Calculated properties

DD-PBE0 predicts that an O vacancy in amorphous In-Ga-Zn oxide (In:Ga:Zn = 1:4:1) (174-atom sample no. 6, Fermi level at the conduction band minimum, against ½O2) (remark: a learned potential made the glass; not checked against measurements; the highest saddle's energy is only estimated) has an E_f + Em (lowest formation energy, long-range migration barrier), q = +2 of 6.03 eV.
ωB97M-V/SMD//B3LYP-D4 gives the fifth intermediate in the aqueous cleavage of the Si-N bond of Si(NH2)2F-NHSiH3 (a cluster model of silicon nitride) by water (4 further explicit waters, in pure water, associative path; at this point: adduct) a Wiberg bond index (WBI) for the Si-N bond to the departing group of 0.39, an IAO charge on the central Si atom of 1.80 e, an IAO atomic charge on the departing N atom of -0.93 e and a Wiberg bond order of the new Si–O bond of 0.92.
r2SCAN gives a stack of amorphous HfO2 and amorphous SiO2 between TiN(001) electrodes with 1.7 more O per nm² (interface 2 (with the amorphous SiO2)) (remark: one small model of the interface; the same calculation in HSE06 failed its lab check) an electron barrier height ΦB,n at the electrode/oxide interface of 2.80 eV.
HSE06 on r2SCAN geometries predicts that an In atom (neighbours O at 2.16, 2.18, 2.18, 2.18 and 2.22 Å; nearest metal Zn at 3.05 Å; 1.96 Å from the defect) with the most spin in its sphere at an O vacancy (charge +1; the missing O was bonded to 2 In and 1 Zn; nearest metals In at 2.0 Å, In at 2.1 Å, Zn at 2.3 Å, Zn at 2.9 Å and Ga at 3.6 Å) in amorphous In-Ga-Zn-O (In:Ga:Zn = 2:1:2) (remark: a learned potential made the glass; it may ionize in a larger cell; this form is never the stable one in HSE06) has a s-channel spin population in the atom's projector augmented-wave sphere of 0.071 electrons, an atomic p spin population (PAW sphere) of 0.045 electrons and a d-projected spin population within the atomic PAW sphere of 0.008 electrons.